First-principles data

Crystal, Symmetry, System, Functional, Remark, Result
Ni in place of one Si atom 2.5 Å below the Si-terminated tetragonal WSi2(112) surface, -, -, RPBE on rescaled rev-vdW-DF2 geometries, "the same calculation in rev-vdW-DF2 missed its lab check on pure metals; metastable, as a structure with a displaced host atom lies lower", energy change on replacing one Si with Ni (solid Si and ferromagnetic solid Ni reservoirs) 0.90 eV; ΔE_seg (this site minus the equivalent site at 4.4 Å depth) -0.50 eV
amorphous HfO2 with 6.7 OH per nm², -, "surface Hf atom (bonded to 6 O, and to O of the adsorbate; 3.2 Å below the adsorbate-free surface's top heavy atom) beside intact adsorbed EtCOOH, coverage 0.84 per nm²", HSE06 ΔSCF on r2SCAN+rVV10 geometries, "its lab check passed, but had no case like this; one small patch, and a learned potential made the glass; less sure for a transition metal in a compound", ΔEB(Hf 4f7/2) relative to the substrate line 0.41 eV
the gas-phase dissociative electron attachment e⁻ + SiMe3(CH2Ph) → SiMe3⁻ + CH2Ph, -, -, B2GP-PLYP-D3(BJ)//ωB97X-D3(BJ), not checked against measurements; spin-contaminated, thermochemical threshold at 0 K 2.78 eV
diamond cubic Si, Fd-3m, "substitutional Cu, net spin moment: 1 μB for charge 0, 0 μB for charge -1", HISS, "the spin is unsure; a lower electronic state was found; a real capture probably passes through an excited state; such barriers missed their lab check, and real ones can be far lower", Marcus barrier for electron capture in charge state 0 0.11 eV; Marcus barrier for valence-band hole capture by the -1 charge state 0.08 eV
amorphous In-Ga oxide (In:Ga = 2:1), -, "In atom (bonded to 6 O; 3.83 Å from the defect) at interstitial H (charge -1; as H on metal; nearest metals Ga at 1.8 Å, In at 1.8 Å, In at 2.9 Å, Ga at 3.0 Å and Ga at 3.3 Å)", r2SCAN, "such values missed their lab check, which had only other elements; a learned potential made the glass; usually not the lowest form at this charge", ¹¹⁵In NQCC (C_Q) 103 MHz; quadrupole asymmetry parameter η 0.15
Ni3InN, Pm-3m, r2SCAN structure, r2SCAN+SOC + Boltzmann transport with a constant mean free path, the same calculation in r2SCAN missed its lab check, ordinary Hall coefficient for ωcτ ≪ 1 at 295 K (RH < 0 for electrons) 6.77 ×10⁻¹⁰ m³/C
F_O in low-density a-InGaZnO4 (4.75 g/cm³), -, "averaged over sites, EF = CBM, ½F2 and ½O2 references", HSE06 (relaxed in HSE06), "a learned potential made the glass; not checked against measurements; some of its traps are shallow in r2SCAN, and may ionise in a larger cell", energy of formation for charge state -1 -0.08 eV
unmodified copper (111), -, "ordered monolayer of the thiol C8H18S (R-SH → RS* + ½ H2, R = octyl), molecules packed at 3.64 per nm², 1 to a cell", BEEF-vdW on rev-vdW-DF2 geometries, not checked against measurements; without the metal adatoms that real thiolates bind, "average reaction energy per adsorbate (uncoated surface and gas as reference, negative = favourable) -1.15 eV"